Calculated properties

We ran DFT-HSE06 on hydrogen in an interstitial position next to a silicon-site vacancy in zinc-blende Si0.5Ge0.5 (an ordered alloy, charge 0, spin 1/2, about Cs symmetry, nucleus: Ge with 3 Si at 2.40 to 2.50 Å and 1 H at 2.75 Å, 3.71 Å from the atom with the most spin, mean of 2 alike) (remark: rough, as it's sensitive to the k-mesh; the isotropic part lacks core polarization) and found that its smallest-magnitude principal value of the ⁷³Ge hyperfine tensor is -20.8 MHz, its intermediate-magnitude principal value of the ⁷³Ge hyperfine tensor is -21.5 MHz and its ⁷³Ge principal hyperfine coupling constant (largest in magnitude) is -25.2 MHz.